Simulation summary

Formula  Case  Theory  Barium–bromine distance [Å]
gaseous BaBr  name: barium monobromide  ωB97X-D3(BJ)  2.774